Calculated properties

[DFT-PBEsol] Ag₂HgBr₄ (silver tetrabromomercurate(II)) [I4̄]: heat of formation = -0.47 eV atom⁻¹
[SG4] Ga₄In₃Ge₂ [P6̄2m] (remark: doubtful: it includes the strain energy of another functional's geometry): heat of formation = 0.03 eV atom⁻¹
[DFT-PBEsol] SrSeO4 [P21/c]: heat of formation = -1.77 eV atom⁻¹; vs lab value: formation enthalpy = -1143 kJ/mol, or -1.974 eV/atom (298 K)
[DFT (r2SCAN)] Zr₃Fe₂Si₄ [C2/m]: heat of formation = -0.69 eV atom⁻¹
[optB88-vdW] GaAgMgCaSe₄ [I4̄] (remark: doubtful: it includes the strain energy of another functional's geometry): heat of formation = -1.00 eV atom⁻¹
[rVV10] V₂ZrHfSe₈ [C2/m], freestanding sheet, thickness 1 layer: heat of formation = -0.81 eV atom⁻¹
[LAK] Ba₆Se₃S₂ [C2] (remark: doubtful: it includes the strain energy of another functional's geometry): heat of formation = -2.12 eV atom⁻¹
[DFT (r2SCAN)] Sr3CoC3N3 [P63/m]: heat of formation = -0.77 eV atom⁻¹
[r2SCAN+SOC] ZnAgZr₄ [P4/mmm]: heat of formation = -0.16 eV atom⁻¹
[r2SCAN+D4+SOC] Au6Ag2Zn3 [C2/m]: heat of formation = -0.15 eV atom⁻¹
[DFT-PBEsol] Al₂Ga₄AsSb₅ [C2]: heat of formation = -0.15 eV atom⁻¹
[BEEF-vdW] Ti2TaNi2Al5 [P4/mbm] (remark: doubtful: it includes the strain energy of another functional's geometry): heat of formation = -0.41 eV atom⁻¹